When BrC2Cs3 [Cm, #8] is calculated with HSE06, the calculated least direct gap is 3.76 eV.
When FeHfMnN3 [P21/m, #11] is calculated with r²SCAN, the calculated band gap is 0.00 eV.
When Be2CuGaTe4 [I-4, #82] is calculated with the RPA on formation and cohesion (on r²SCAN's orbitals), the formation energy by the RPA is -0.47 eV per atom and the cohesive energy by the RPA is 3.12 eV per atom.
When spherocobaltite (CCoO3) is calculated with r²SCAN+U, the density is 4.22 g/cm³ and the energy above competing phases is -152 meV/atom. As measured, CCoO3 (R-3c) has a density of 4.1 g/cm³ (spherocobaltite).
We ran r²SCAN on InO5TiY [Pnma, #62] and found that its density is 5.36 g/cm³, its energy above competing phases is 73 meV/atom and its cohesive energy is 6.19 eV/atom.
When RuS2 [Pnnm, #58] is calculated with r²SCAN, the magnetic moment is 0.00 μB/atom.
When Fe2Rh [I4/mmm, #139] is calculated with r²SCAN, the magnetic moment is 2.34 μB/atom.
We ran r²SCAN on NbSi [Cmcm, #63] and found that its energy given off on taking up N2 is 4.03 eV per molecule and its mass that the first step takes up as N2 is 6.2 %.
We ran r²SCAN on Sr2Cu3Co2N3 [P42/mmc] and found that its formation energy is -0.22 eV/atom.
When Ga2S6V3 [P-3m1, #164] is calculated with r²SCAN, the density is 3.88 g/cm³, the energy above competing phases is 11 meV/atom and the cohesive energy is 4.50 eV/atom.
We ran HSE06 on La3AcAl4O12 [I4/mmm] and found that its magnetic moment is 0.00 μB/atom.
When the (0001) facet of BiMgZn [P-3m1, #164] is calculated with r²SCAN+rVV10, the surface energy is 0.43 J/m2.